Task: estimate the LAK on r2SCAN geometries result for an O atom (neighbours Zn at 1.97 Å (which has 4 O), In at 2.26 Å (5 O), In at 2.26 Å (4 O), In at 2.27 Å (6 O); 3.41 Å from the defect) at an O vacancy (charge +1; the missing O was bonded to 2 In and 1 Ga; nearest metals In at 1.9 Å, Ga at 2.2 Å, In at 2.2 Å, Zn at 3.8 Å and In at 3.9 Å) in amorphous In-Ga-Zn oxide (In:Ga:Zn = 2:1:1) (remark: not checked against measurements; a learned potential made the glass; this form is never the stable one in HSE06).
Answer: ¹⁷O isotropic hyperfine coupling constant -28.1 MHz, smallest-magnitude principal value of the ¹⁷O hyperfine tensor -18.5 MHz, principal ¹⁷O HFCC (middle in magnitude) -18.8 MHz and largest-magnitude principal value of the ¹⁷O hyperfine tensor -47.0 MHz

Q: What does r2SCAN+rVV10 give for the reaction Hf* + 4 Cl* + 4 H2(g) → Hf vacancy + HfH4(g) + 4 HCl(g) at a top Hf atom (originally bonded to 4 O and 3 Cl) on chlorinated m-HfO2(-111) with 9.2 Cl/nm² (1.31 nm² surface cell) (remark: this method missed its lab check on which materials etch; includes the strain of a crowded layer; may include a rearrangement of the surface)?
A: The overall reaction energy per atom removed is 10.38 eV.

Task: estimate the scalar-relativistic PBE0 result for the Nb + Mo system (two neutral atoms in free space) (lowest state found, referenced to the free atoms) (remark: not checked against measurements).
Answer: pair interaction energy at an interatomic distance of 0.7 Å 840.4 eV, pair interaction energy at an interatomic distance of 0.8 Å 508.4 eV, pair interaction energy at an interatomic distance of 0.9 Å 302.6 eV, pair interaction energy at an interatomic distance of 1 Å 178.9 eV, pair interaction energy at an interatomic distance of 1.1 Å 105.4 eV and pair interaction energy at an interatomic distance of 1.2 Å 61.21 eV

Task: estimate the r2SCAN+rVV10 result for Mg and Ti co-doped wurtzite Al0.67Sc0.33N (8.33% and 8.33% of cation sites, respectively) (cell and ions relaxed to zero stress, single Al24Sc16Ti4Mg4N48 SQS cell).
Answer: open-circuit longitudinal sound velocity along the c axis 8.07 km s⁻¹